DFT results

Calculations on Zn substituting for Ga in RuIr6Ga in P4/mmm (1 in 4) with PBEsol yield a density of states within about 0.4 eV of the Fermi level of 0.718 states/eV per atom.

Calculations on the neutral Sn_{Zr} defect (14-fold site) in orthorhombic Zr5Al2Sn in Fmmm, #69 (cell size N_atoms = 32) with r2SCAN-L yield a density of states within about 0.4 eV of the Fermi level of 1.019 states/eV per atom.

Calculations on the Zr_{Bi} defect in tetragonal Y2BiO2 in I4/mmm, #139 (1 out of 5) with r2SCAN yield a density of states within about 0.4 eV of the Fermi level of 0.159 states/eV per atom.

With PBEsol, we obtain for the neutral V_{Si} defect (site 2 of 8) in orthorhombic GeSi8C in Imm2, #44 (cell size N_atoms = 50) a density of states within about 0.4 eV of the Fermi level of 0.085 states/eV per atom.

Calculations on the Sn_{Mg} defect in rhombohedral MgAg4Al2 in R-3m, #166 (1 out of 4) with HSE06 yield a density of states within about 0.4 eV of the Fermi level of 0.282 states/eV per atom.

With r2SCAN, we obtain for cubic MgRuIrSn in F-43m, #216 a density of states within about 0.4 eV of the Fermi level of 0.398 states/eV per atom.

Calculations on HfZrMoRh in F-43m with r2SCAN yield a density of states within about 0.4 eV of the Fermi level of 0.799 states/eV per atom.

Calculations on the Ge_{Co} defect in cubic Co2FeAl in Fm-3m, #225 (1 out of 16) with r2SCAN yield a density of states within about 0.4 eV of the Fermi level of 0.320 states/eV per atom, a spin polarisation near the Fermi level of 7.41 %, a net spin moment of the cell of 41.02 μB and a largest spin moment on one atom of 3.006 μB.